Calculated properties

| formula | space group | theory | result |
|---|---|---|---|
| CuAlSe2 | R3m | r2SCAN meta-GGA | mean phonon frequency (Cu) 119 cm-1; mean phonon frequency (Al) 281 cm-1; mean phonon frequency (Se) 155 cm-1 |
| HgCd4O5 | C2/m | r2SCAN meta-GGA | mean phonon frequency (Hg) 87 cm-1; mean phonon frequency (Cd) 128 cm-1; mean phonon frequency (O) 303 cm-1 |
| Ho3GaS6 | Cmc2_1 | r2SCAN meta-GGA | mean phonon frequency (Ho) 105 cm-1; mean phonon frequency (Ga) 184 cm-1; mean phonon frequency (S) 246 cm-1 |
| MgZnF4 | Pnc2 | r2SCAN meta-GGA | mean phonon frequency (Mg) 342 cm-1; mean phonon frequency (Zn) 192 cm-1; mean phonon frequency (F) 304 cm-1 |
| MnVF6 | P-1 | r²SCAN+U | mean phonon frequency (Mn) 200 cm-1; mean phonon frequency (V) 364 cm-1; mean phonon frequency (F) 280 cm-1 |
| Ag6TaNbS8 | P-4m2 | r²SCAN+rVV10 | mean phonon frequency (Ag) 83 cm-1; mean phonon frequency (Ta) 151 cm-1; mean phonon frequency (Nb) 220 cm-1; mean phonon frequency (S) 264 cm-1 |
| MgTi2O2(PO4)2 | P2_1/c | r2SCAN meta-GGA | mean phonon frequency (Mg) 325 cm-1; mean phonon frequency (Ti) 344 cm-1; mean phonon frequency (P) 651 cm-1; mean phonon frequency (O) 505 cm-1 |
| MgMn2F6 | R-3 | r²SCAN+U | mean phonon frequency (Mg) 347 cm-1; mean phonon frequency (Mn) 201 cm-1; mean phonon frequency (F) 278 cm-1 |